First-principles data

amorphous Si₃N₄ film surface with NH₂ and NH site densities of 4.3 and 4.3 nm⁻², respectively, reaction N-H* + MoO2Cl2 → N-MoO2Cl* + HCl at a full inhibitor layer of butylamine (bound by BuNH2 → C4H11N*; 1.7 per nm²), less one molecule per cell,, 10 Pa gas pressure, 1.16 nm² cell; transition-state theory on rev-vdW-DF2//r2SCAN+rVV10 (remark: not checked against measurements; from a constrained structure, not a true saddle; its edge-sharing tetrahedra may be unusually reactive; one patch of a glass that a learned potential made; the products lie above the transition state; the slab has a lower form; with estimated vibrations); Arrhenius activation energy at 400 °C, relative to the adsorbed state: 0.56 eV; decadic logarithm of the rate coefficient in s⁻¹ for reaction out of the adsorbed state at 400 °C: 9.0; lg of the reactive collision probability at the surface at 400 °C: 0.0
ZrCl₄ adsorbed on an amorphous Al₂O₃ surface carrying 7.2 F per nm², non-dissociative adsorption, θ = 0.90 nm⁻²; RPBE-D3//r2SCAN+rVV10 (remark: not checked against measurements; one small patch, and a learned potential made the glass; the surface is metastable, as it has a lower form; a bond of the surface opens); adsorption energy, defined as E(adsorbate/surface) − E(surface) − E(free adsorbate): -0.95 eV
oxidation by aqueous HO₂⁻ of the Si-Si bond at a (100)-like SiH₂-Si edge site of the H-terminated Si10 cage model of silicon, stepwise oxidative pathway, 1 M etchant, 3 added explicit waters; ωB97M-V/C-PCM//B3LYP-D4 (remark: this method missed its lab check; the change with temperature is unreliable); decadic logarithm of the Eyring–Polanyi rate per bond in s⁻¹ at 80 °C with etchant at 1 mol dm⁻³: 5.6
Sc-doped wurtzite AlN with Sc on 8.33% of cation sites, stress-free, Al₄₄Sc₄N₄₈ SQS supercell, one configuration; DFT-PBEsol; √(C_33^D/ρ): 10.14 km s⁻¹
second transition state in the aqueous cleavage of the Si-N bond of Si(NH2)2(OH)-NHSiH3 (a cluster model of silicon nitride) by two HF, 3 further explicit waters, etchant at 1 mol/L, its parts already together, associative path; at this point: 3 H transfers; B3LYP-D4/C-PCM; interatomic distance r(Si-N) for the bond to the departing group: 1.732 Å; magnitude of the unstable-mode frequency: 720 cm-1
a-InGaZnO (In:Ga:Zn = 1:4:1), Ga atom (bonded to 4 O; 3.33 Å from the defect) at an O vacancy holding one H (charge -1; as H on metal; the missing O was bonded to 1 In and 2 Ga; nearest metals Ga at 1.7 Å, In at 1.8 Å, Ga at 2.3 Å, Ga at 3.2 Å and Ga at 3.3 Å); DFT-r2SCAN (remark: not checked against measurements; a learned potential made the glass; metals trap two of the electrons, and in HSE06 such forms are almost never as stable as charge +1; without the cell's charged background, about 0.2 eV higher per unit of positive charge; with the core hole its sign may differ); initial-state chemical shift of the Ga 1s binding energy from its mean in the defect-free film: 0.07 eV; initial-state Ga 1s core-level binding energy shift relative to the same atom in the defect-free structure: 0.17 eV
Ce-doped polar orthorhombic Hf₀.₅Zr₀.₅O₂ (Pca2₁) with Ce on 6.25% of cation sites, (001) film with ε_xx = ε_yy = -3% in the film plane, one quasirandom Hf₁₅Zr₁₅Ce₂O₆₄ supercell, monodomain, index 1 for the long axis, index 3 for the polarization direction relative to fluorite; DFT-r2SCAN (remark: not checked against measurements); C44: 94 GPa; C55: 100 GPa; C66: 150 GPa
Mo(110) slab with a p(2×1) array of O adatoms in threefold-coordinated hollows (½ monolayer), Si atom (in SiH2; bonded to 2 H, and to 2 O of the surface) of reacted SiH2I2 (split into SiH2 (on O) and 2 × I (on Mo)), adsorbed at a surface density of 0.89 × 10¹⁴ per cm²; r2SCAN+rVV10 (remark: other products may be lower); d_min(Si–H): 1.47 Å; largest bond length d(Si–H): 1.48 Å; bond length between adsorbate Si and surface O: 1.67 Å; Δz above the uppermost heavy atom of the adsorbate-free surface: 1.4 Å
vacuum-separated Hf₀.₅Zr₀.₅O₂ (111) slab containing 5 cation layers and constructed from the monoclinic structure (space group P21/c), Hf and Zr on alternating planes, each surface covered with 4 HF per 49 Å² cell; r2SCAN+rVV10 (remark: not checked against measurements; sensitive to the arrangement of H); avg. bond length of H₂O bound to 1 cation (lower-E_vac face): 2.25 Å; mean Bader charge on H₂O coordinated to 1 cation on the lower-vacuum-level side: 0.06 e
TaN(001)/a-HfO₂/TaN(001) stack, mean line of the regular Ta atoms inside the electrode in a stack; r2SCAN ΔSCF (remark: one small model of the interface); Ta 4f binding energy relative to gas-phase TaF₅ (solid referenced to the Fermi level, gas to the vacuum level): -11.76 eV
Er-doped monoclinic ZrO₂ (P21/c) with Er on 6.25% of cation sites and charge-compensating vacancies on 1.56% of O sites, 0% biaxial strain relative to the polar phase's (001) plane, lowest-energy orientation for this phase, one Zr₃₀Er₂O₆₃ SQS cell; DFT (LDA) (remark: not checked against measurements); mean static relative permittivity at constant strain: 18.9; zero-frequency out-of-plane permittivity, strain-clamped, with the long axis along the film normal and an in-plane twofold axis: 16.0; mean electronic dielectric constant: 5.22; lowest principal static κ at fixed strain: 15.8; intermediate principal value of the clamped static dielectric tensor: 19.9; maximum principal value of the clamped static dielectric tensor (constant strain): 21.0
amorphous SiO₂ with one OH group per six Si atoms (Si₃₆O₇₅H₆ model), one NH3 molecule; transition-state theory on rev-vdW-DF2 on r2SCAN+rVV10 geometries (remark: not checked against measurements; the glass is a bond-switching model; may hold only below about 10^-1 Pa; uncertain by an order of magnitude or more; a real film may be far more permeable; in some cells what the saddle joins is unconfirmed, or the barrier is only a lower bound for its path, or a lower path may be missing, or one of the path's saddles is unconfirmed, so the barrier may be too low); lg P at 25 °C (permeability P in mol/(m·s·Pa), dilute permeant, median over 5 cells): -24.6
gas-phase reaction SiMe(OMe)3 + HF → SiF(OMe)3 + CH4; transition-state theory on ωB97M-V//PBE0-D3(BJ) (remark: not checked against measurements; the barrier from the reactants' complex may be much higher); common logarithm of the pseudo-unimolecular rate constant in s⁻¹ at 200 °C with the co-reactant at 100 Pa: -12.9; common logarithm of the pseudo-unimolecular rate constant in s⁻¹ at 300 °C with the co-reactant at 100 Pa: -10.3; common logarithm of the pseudo-unimolecular rate constant in s⁻¹ at 400 °C with the co-reactant at 100 Pa: -8.4
InSb, Te-for-Sb substitution (Te_Sb); DFT-HSE06 (remark: this method missed its lab check); upper limit of the stable charge-state range: 1 e; lowest stable net charge: 0.00 e
clean (110) facet of W, full inhibitor layer of iodoethane (bound by EtI → C2H4* + I* + ½ H2), A = 1.48 nm², θ = 2.7 molecules nm⁻²; r2SCAN+rVV10 (remark: the first product reacted further); work function φ: 3.75 eV
product complex of the gas-phase abstraction Ir(MeCp)(chd) + O → Ir(cyclo[C(CH2)CHCHCHCH])(chd) + OH, triplet; chd: 1,3-cyclohexadiene; ωB97X-D3(BJ); entropy with respect to the infinitely separated reactants (298 K, 1 bar): -118.7 J/(mol K); iridium–oxygen interatomic distance for the additional bond joining the reactants: 1.95 Å; order of the additional iridium-oxygen bond between the two reacting species from Mayer analysis: 0.91; Hirshfeld partial charge summed over the first reactant's atoms: 0.35 e; α minus β electron population on the first reactant's atoms: 1.93
freestanding HfO₂ membrane with (101) faces and 8 cation layers, derived from the polar oIII polymorph (Pca2_1), c-axis polarization, 1 NH₃ added to each side of the slab, in-plane cell area 36 Å²; r2SCAN+rVV10 (remark: not checked against measurements; it may have no barrier to the lower form; only metastable); mean Bader charge of the cations in cation layer 7 from the face the polarization points toward: 2.65 e; mean Bader charge of the cations in cation layer 8 from the face the polarization points toward: 2.61 e
Zn adatom on free-standing single-layer hexagonal BN with an SW defect, at the transition state for crossing the sheet; r2SCAN+rVV10 (remark: the atom heals the defect); height relative to the layer mid-plane (negative below): 1.34 Å; Bader effective charge of Zn, positive for electron loss: 1.01 e; local magnetic moment on the Zn atom from Hirshfeld partitioning: 0.00 Bohr magnetons; total spin magnetic moment: 0 Bohr magnetons; shortest Zn–N distance d_min: 1.83 Å; shortest Zn–B distance d_min: 2.07 Å
cubic Sc₂O₃, N–Mg defect pair (N_O–Mg_Sc), charge +2, C1 symmetry, local vibrational mode: the only one, mainly a stretch of O-N; HSE06 at r2SCAN's lattice (remark: its lab check passed, but had no case like this); harmonic wavenumber ν̃: 1511 cm-1
polar orthorhombic HfO₂ (space group Pca2_1) with 3.12% of the cations replaced by Ca and 6.25% by Nb, zero stress, single Hf₂₉Nb₂CaO₆₄ SQS, single domain, axis 1 ∥ long axis, axis 3 ∥ P (fluorite reference); DFT (LDA) (remark: not checked against measurements); piezoelectric constant e33: -1.44 C/m2; piezoelectric constant e31: -1.34 C/m2; piezoelectric constant e32: -1.38 C/m2; piezoelectric constant e15: -0.15 C/m2; piezoelectric constant e24: 0.75 C/m2
4H-SiC in P63mc, Zr on C's site, on the 2a site with 4 Si neighbours at a mean 1.89 Å; DD-RSH-CAM; 0–0 transition energy for hole capture starting from charge state +1: 1.75 eV; Franck–Condon relaxation energy on hole trapping by the +1 charge state: 0.36 eV; average phonon energy for hole capture in charge state +1: 60 meV; ΔE_b (classical, nonradiative hole capture, q = +1): 1.34 eV; E_em (radiative h⁺ capture, initial charge +1): 1.39 eV; spectral width of the emission at T = 300 K (h⁺ capture, initial q = +1): 0.38 eV
Ir in No. 225, suspended (110)-oriented film, 1.09 nm in thickness,, 8 ML, T = 300 K, I ∥ [11̄0]; PBEsol + non-self-consistent spin-orbit coupling on rescaled r2SCAN geometries (remark: not checked against measurements; a lower magnetic state may have been missed; functionals differ widely on its moments); ballistic conductance per unit width at E − E_F = -0.2 eV: 17.0 G₀/nm; ballistic conductance per unit width at E − E_F = -0.1 eV: 18.3 G₀/nm; ballistic conductance per unit width at E − E_F = +0.1 eV: 20.0 G₀/nm; ballistic conductance per unit width at E − E_F = +0.2 eV: 20.3 G₀/nm
interstitially incorporated Cu in amorphous HfSiO₄, defect charge -1, E_F at mid-gap, mean over cells (lowest-energy site in each); HSE06 on r2SCAN geometries (remark: not checked against measurements; a learned potential made the glass); formation energy with μ_Cu set to the energy of an isolated Cu atom: 0.29 eV
gas-phase dissociation Rh(hfac)(C2H4)2 → Rh(C2H4)2 + hfac, hfac: hexafluoroacetylacetonato; r2SCAN-D4//ωB97X-D3(BJ) (remark: not checked against measurements); D_0: 4.27 eV
zinc blende AlP, interstitial B (Bᵢ); DFT-r2SCAN (remark: this charge state isn't settled); Bader charge of the B atom in charge state -1: -1.31 e
InGaZnO₄ (amorphous, low density, 5.53 g/cm³), In atom (bonded to 6 O; to 5 O without the defect; 3.97 Å from the defect) at an O vacancy (charge 0; the missing O was bonded to 2 In and 2 Zn; nearest metals In at 1.6 Å, In at 1.9 Å, Zn at 2.4 Å, Zn at 3.1 Å and Ga at 3.6 Å); LAK on r2SCAN geometries (remark: such values missed their lab check, which had only other elements; a learned potential made the glass); ¹¹⁵In quadrupolar coupling constant C_Q: 279 MHz
dissociation of adsorbed SiF₃N(CH₃)₂ into adsorbed N(CH₃)₂ and SiF₃ on the Si-terminated (112) surface of tetragonal WSi₂; RPBE//rev-vdW-DF2 (remark: not checked against measurements); surface reaction energy ΔE, each adsorbate in its own cell: -1.07 eV
amorphous HfF₄, reaction Hf(acac)2* + F* + Hacac(g) → Hf(acac)3* + HF(g) at a top Hf atom (originally bonded to 6 F), 1.39 nm^2 surface supercell; rev-vdW-DF2//r2SCAN+rVV10 (remark: not checked against measurements; a state may be metastable; crowded by its periodic images; includes a rearrangement of the surface; one site of one small amorphous model); reaction energy of the ligand's uptake: 0.53 eV
BN in No. 216, Cu replacing B, q = -2; PBEsol (partly with r2SCAN force constants) + T-matrix (remark: not checked against measurements; the defect's scattering is probably a little low; a weak resonance can come from the cell's size; from a small supercell, whose images affect the defect strongly); resonance frequency for phonon scattering: 6.3 THz
amorphous InGaO_x (In/Ga = 3/1), In atom (bonded to 6 O; 3.89 Å from the defect) at an O vacancy holding one H (charge -1; as H on metal; the missing O was bonded to 2 In and 2 Ga; nearest metals Ga at 2.0 Å, In at 2.2 Å, In at 2.4 Å, Ga at 2.5 Å and Ga at 3.3 Å); HSE06 on r2SCAN geometries (remark: such values missed their lab check, which had only other elements; a learned potential made the glass; it may ionize in a larger cell; metals trap two of the electrons, and in HSE06 such forms are almost never as stable as charge +1; includes a lasting rearrangement of the glass); ¹¹⁵In quadrupolar coupling constant C_Q: 140 MHz
intralayer S interstitial in free-standing monolayer Janus 2H-WSSe; DFT-HSE06; equilibrium charge state at midgap: 0.00 e; largest stable q (signed): 1 e; lower end of the range of stable charges: 0.00 e
amorphous HfO2 between TiN(001) electrodes with 5.2 more O per nm², Hf atom (bonded to 5 O at 1.99 to 2.09 Å; 3.5 Å into the amorphous HfO2 from the electrode's outer plane) in a stack; LAK ΔSCF on r2SCAN geometries (remark: atoms' shifts narrowly missed their lab check; one small model of the interface; the stack has a lower, rebuilt form; the oxide's binding energies are probably too high); Hf 4f binding energy relative to gas-phase HfF₄ (solid referenced to the Fermi level, gas to the vacuum level): -8.63 eV